a-InGaZnO4 model prepared by cooling at 270 K/ps, O atom (neighbours Ga at 1.89 Å (which has 4 O), Zn at 1.92 Å (4 O), Zn at 2.12 Å (4 O), In at 2.29 Å (4 O); 3.18 Å from the defect) at an O vacancy (charge +1; the missing O was bonded to 2 In and 1 Zn; nearest metals Zn at 1.9 Å, In at 2.2 Å, In at 2.5 Å, Zn at 2.8 Å and Zn at 3.1 Å) by HSE06 on r²SCAN geometries (remark: a learned potential made the glass; this form is never the stable one in HSE06) => net s spin on the atom (in its PAW sphere) 0.010 electrons, net p spin on the atom (in its PAW sphere) 0.063 electrons